Calculated properties

Compound	Space group	System	Method	Lowest zone-centre optic mode frequency (negative when imaginary) [cm^-1]
Ti2FeIr2PdZn2	P-4m2	-	HSE06 hybrid DFT	108.6
Sn2Au2ScY	P3m1	-	PET-MAD-S 1.6 (machine-learned potential)	61.55
Hg2MgSTe2	P3m1	-	PET-MAD-S 1.6 (machine-learned potential)	19.31
Al2IrSr2	C2/m	-	MACE-MPA-0 (machine-learned potential)	53.49
Sn3Ni3Cu4Ag2	P3m1	-	PET-OMat-S (machine-learned potential)	26.25
Pb2La4O	I4/mmm	-	MACE-MPA-0 (machine-learned potential)	-61.22
Ca3ZnO4	Amm2	-	MACE-MPA-0 (machine-learned potential)	59.64
InAuPd2	P4/mmm	-	PET-OMat-S (machine-learned potential)	90.86
Ir2Sc4Cd	R-3m	-	DFT (PBEsol)	79.13
ordered PbZr0.5Ti0.5O3	P4/mmm	-	MACE-MPA-0 (machine-learned potential)	-214.6
Rh3Ag2	R-3m	-	SevenNet-l3i5 (machine-learned potential)	36.60
In2AgNi	P2_1/m	-	DFT (PBEsol)	56.12
Mo13Ti2Ta	P4/mmm	-	DFT (PBEsol)	135.7
FeRbF6	R-3m	-	PET-OMat-S (machine-learned potential)	-797.1
CS14	R-3m	at 0.5 GPa	DFT-LDA	48.56
SnZnNa2Te4	I-4	-	PET-OMat-S (machine-learned potential)	34.80